First-principles data

amorphous InGaZnO4 (a-InGaZnO4), O atom (bonded to 2 Ga and 1 Zn at 1.82 to 1.98 Å), undefected host, quenched structure no. 2; r2SCAN with semicore states (remark: such values missed their lab check; a learned potential made the glass); ¹⁷O quadrupolar coupling constant C_Q 4.71 MHz
diamond cubic silicon, interstitial N atom, N↑ − N↓ equivalent to 0 μB at q = +1 and 1 μB at q = 0; HISS (remark: such values missed their lab check); 0 K emission peak width (FWHM) for capture of a CBM electron by the +1 charge state 0.04 eV; spectral width of the emission at T = 0 K (h⁺ capture, initial q = 0) 0.15 eV
fourth transition state in the aqueous cleavage of the Ti-N bond of Ti(OOH)(OH)2-NHTi(OH)3 (a cluster model of titanium nitride in peroxide) by HO2⁻ (keeping its O-O bond), 3 further explicit waters, etchant at 1 mol/L, a path on which the metal first binds the new group; at this point: Ti-N breaks; B3LYP-D4/C-PCM; Ti–N distance to the leaving group 3.260 Å; imaginary frequency magnitude 73 cm-1
amorphous MoO3, OH coverage 4.1 nm⁻² (native MoOx model), reaction O-H* + MoO2(acac)2 → O-MoO2(acac)* + Hacac (MoO2(acac)2 = bis(acetylacetonato)dioxomolybdenum), 1.46 nm² surface unit cell, gas-phase pressure of 10 Pa; transition-state theory on HSE06-D3(BJ)//r2SCAN+rVV10 (remark: r2SCAN+rVV10 missed its lab check on sticking probabilities; a structure isn't fully relaxed; from a constrained structure, not a true saddle; one patch of a glass that a learned potential made; with estimated vibrations); log10(net TOF / s⁻¹) at 150 °C, without competing reactions -7.4; log10(net TOF / s⁻¹) at 250 °C, without competing reactions -4.0; log10(net TOF / s⁻¹) at 350 °C, without competing reactions -3.6; log10(net TOF / s⁻¹) at 450 °C, without competing reactions -3.6
vacant O site in amorphous In–Ga–Zn oxide (In:Ga:Zn = 1:3:6), sample #6, 154 atoms; HSE06 + transition-state theory with r2SCAN prefactors (remark: a learned potential made the glass; not checked against measurements; corrected for the glass's own relaxation); activation energy Ea for diffusion of the defect with charge +2 between 100 and 400 °C 1.30 eV; log₁₀(D₀ / cm² s⁻¹) for charge state +2, 100–400 °C -3.5
a-Al2O3 with a surface OH coverage of 7.2 per nm², reaction O-H* + MoCl5 → O-MoCl4* + HCl at a full inhibitor layer of (dimethylamino)trimethylsilane (bound by SiMe3(NMe2) + H* → SiC3H9* + C2H7N; 2.7 per nm²), less one molecule per cell,, 1.11 nm² surface unit cell, gas-phase pressure of 10 Pa; transition-state theory on HSE06-D3(BJ)//r2SCAN+rVV10 (remark: not checked against measurements; one patch of a glass that a learned potential made; the slab has a lower form; with estimated vibrations); log10(net TOF / s⁻¹) at 250 °C, without competing reactions 4.1; log10(net TOF / s⁻¹) at 400 °C, without competing reactions 4.1; log10(net TOF / s⁻¹) at 550 °C, without competing reactions 4.0
the reaction CH2C* → CHC* + H* on Si-terminated MnP-type RhSi(011) (axes b < a < c); harmonic transition-state theory on RPBE//rev-vdW-DF2; log10 of the forward rate coefficient in s⁻¹ at 200 °C 0.6; log10 of the forward rate coefficient in s⁻¹ at 300 °C 2.7; log10 of the forward rate coefficient in s⁻¹ at 400 °C 4.3; log10(k_rev/s⁻¹) at 300 °C, per site at unit coverages 4.6
cuprite (cuprous oxide), Bi-on-Cu substitution; r2SCAN (remark: the spin is unsure); local magnetic moment on the Bi atom in charge state -1, within its PAW sphere 0.26 μB